Simulation summary

crystal & space group & theory & remark & result \\
\hline
LaScSnO5 & Pnma & r2SCAN+rVV10 & - & calculated minimum direct band gap 3.28 eV \\
GaTiSbO6 & P-31m & r2SCAN+rVV10 & - & net magnetic moment μ 0.00 μB/atom \\
Ni$_{6}$O$_{5}$F$_{2}$ & R-3m, No. 166 & HSE06+D3 & - & net magnetic moment μ 0.00 μB/atom \\
La$_{4}$AsO$_{2}$ & I4/mmm, No. 139 & r2SCAN+rVV10 & the magnetic order is undecided & max. atomic moment 0.10 μ_B; magnetization 0.04 T; absolute value of the spin polarization at E$_{F}$ 22 % \\
LiNiRhO4 & Imma & r2SCAN+U & - & calculated band gap E$_{g}$ 0.00 eV \\
BaGe$_{2}$VO$_{6}$ & C2/c, No. 15 & r2SCAN+U & - & bulk modulus B 104 GPa \\
Mn4WO5 & I4/m & r2SCAN+U & - & max. atomic moment 4.23 μ_B; magnetization 0.00 T; absolute value of the spin polarization at E$_{F}$ 0.00 %; min(E$_{non}$-FM) − E$_{FM}$ -48 meV per magnetic atom \\
MgNb2N4 & I-42d & r2SCAN & - & formation enthalpy -1.12 eV atom⁻¹ \\
Ti$_{6}$MnGe & C2/m, No. 12 & r2SCAN & - & volume per atom 15.9 Å^3/atom \\
Be$_{2}$Al$_{2}$O$_{5}$ & C2/c, No. 15 & HSE06 & - & calculated band gap E$_{g}$ 8.27 eV \\
YRuGaSb$_{3}$ & Cmce, No. 64 & r2SCAN+rVV10 & - & volumetric mass density 7.55 g cm⁻³; signed distance to the hull of all other phases (positive above) 220 meV atom⁻¹; E$_{coh}$ per atom 4.19 eV atom⁻¹; Fermi-level density of states 0.53 per eV per atom \\
InGeO & P2/m, No. 10 & r2SCAN & - & net magnetic moment μ 0.00 μB/atom \\
Ruddlesden–Popper SrTb$_{2}$Fe$_{2}$O$_{7}$ & - & r2SCAN+U+rVV10 & - & bulk modulus B 171 GPa \\
LiCd$_{3}$Co$_{4}$Mn$_{8}$S$_{16}$ & P-4m2, No. 115 & r2SCAN & - & volume per atom 21.0 Å^3/atom \\
CaCu$_{5}$O$_{6}$ & P4$_{2}$/mmc, No. 131 & r2SCAN+U & - & stabilization energy of the best altermagnetic state over the best non-altermagnetic state -4.8 meV per magnetic atom \\
RuTl$_{3}$H$_{6}$ & R-3m, No. 166 & r2SCAN & the magnetic order is undecided & net magnetic moment μ 0.10 μB/atom \\
Pb$_{2}$TiO$_{5}$ & Aea2, No. 41 & r2SCAN+rVV10 & - & calculated minimum direct band gap 1.25 eV \\
C$_{3}$HBN & P-3m1, No. 164 & HSE06 & - & calculated band gap E$_{g}$ 0.00 eV \\
Mg$_{3}$Mn$_{2}$Ge$_{2}$Te$_{7}$ & P3m1, No. 156 & r2SCAN & - & calculated band gap E$_{g}$ 1.43 eV \\
Ca$_{2}$MnNbO$_{6}$ & P1, No. 1 & r2SCAN & - & formation enthalpy -2.96 eV atom⁻¹ \\
LaZr$_{3}$N$_{5}$ & Cmcm, No. 63 & r2SCAN & - & volume per atom 13.5 Å^3/atom \\
Nb$_{3}$N & Pnma, No. 62 & r2SCAN & - & volumetric mass density 8.04 g cm⁻³; signed distance to the hull of all other phases (positive above) 76 meV atom⁻¹; E$_{coh}$ per atom 6.73 eV atom⁻¹; Fermi-level density of states 0.30 per eV per atom \\
BiNi$_{2}$TiO$_{6}$ & Pnma, No. 62 & r2SCAN+U+rVV10 & - & formation enthalpy -1.79 eV atom⁻¹ \\
BaCuFeF6 & P21/c & r2SCAN+U & the magnetic order is undecided & net magnetic moment μ 0.56 μB/atom \\